* dissociation of adsorbed HCHO into adsorbed HCO and H on Cl-precovered Mo(110) (8.9 Cl atoms per nm²), periodic surface cell of 1.12 square nanometres: optB88-vdW//rev-vdW-DF2 (remark: the same calculation in rev-vdW-DF2 missed its lab check on clean surfaces' barriers; the layer rearranges into a higher form than its reference, and a lower one may exist) E_TS − E_IS, with the adsorbed reactant as initial state 0.72 eV, reverse activation energy relative to the separately adsorbed products 0.74 eV, E_TS(covered) − E_TS(clean), both relative to the gas phase 1.99 eV